Crystal  Symmetry  Theory  Result
monoclinic NaCuSiS₃  Cc  r2SCAN+rVV10  ρ 2.96 g cm⁻³; cohesive energy 4.04 eV per atom
CsAsS2  C2/c  r2SCAN  magnetic moment 0.00 μ_B/atom
cubic RbSrHgBi  F-43m  r2SCAN  mean atomic volume 36.4 Å^3/atom
trigonal Mn₂Rh₃Ge  P-3m1  r2SCAN  mean atomic volume 13.8 Å^3/atom
monoclinic Zn₂(NH₂)N  C2  r2SCAN  mean atomic volume 10.8 Å^3/atom
MnICl  P-3m1  HSE06  decrease in HSE06 E_g on switching to the FM configuration 0.01 eV; HSE06 electronic gap with all magnetic moments aligned parallel 2.84 eV
rhombohedral Cr₂V₃Se₆  R-3  HSE06  theoretical smallest direct gap 1.38 eV
trigonal Ba₅Lu₂Hf₅O₁₈  P3  DD-RSH-CAM with spin-orbit coupling  theoretical smallest vertical gap relative to the band gap E_g, both from DD-RSH-CAM 0.05 eV